Simulation summary

RPBE//rev-vdW-DF2 gives the reaction Ru(CH2CHCHCH2)(PhEt)* → Ru(PhEt)* + CH2CHCHCH2* on Ru(10-15) precovered with 5.9 NH per nm² (1.69 nm² cell, PhEt: ethylbenzene) (remark: the layer rearranges into a higher form than its reference, and a lower one may exist; the search may have missed a lower arrangement of the layer) an E_TS relative to the gas-phase reactant of 0.62 eV.